First-principles data

Q: What does r2SCAN+rVV10 give for a free-standing (011) slab of polar orthorhombic (Pca21) HfO2 with 6 cation layers (c as polar axis, positive polar surface functionalized with OH⁻ and negative one with H⁺, areal density 1 per 37 Å² each) (remark: not checked against measurements)?
A: The mean bond length in cation layer 1 (counted from the polarization's positive face) is 2.075 Å, the mean bond length in cation layer 2 (counted from the polarization's positive face) is 2.126 Å, the mean bond length in cation layer 3 (counted from the polarization's positive face) is 2.133 Å, the mean bond length in cation layer 4 (counted from the polarization's positive face) is 2.130 Å, the mean bond length in cation layer 5 (counted from the polarization's positive face) is 2.139 Å and the mean bond length in cation layer 6 (counted from the polarization's positive face) is 2.079 Å.

Q: What does r2SCAN+rVV10 give for a free-standing (101) film of 5 cation layers cut from tetragonal (P42/nmc) ZrO2 (indexed on a 3.6 × 3.6 × 5.2 Å cell, with 1 × (O replaced by 2 F) on each face per 45 Å² cell) (remark: not checked against measurements)?
A: The mean bond length in cation layer 1 (counted from the surface, mean of both faces) is 2.120 Å, the mean bond length in cation layer 2 (counted from the surface, mean of both faces) is 2.156 Å and the mean bond length in cation layer 3 (counted from the surface, mean of both faces) is 2.158 Å.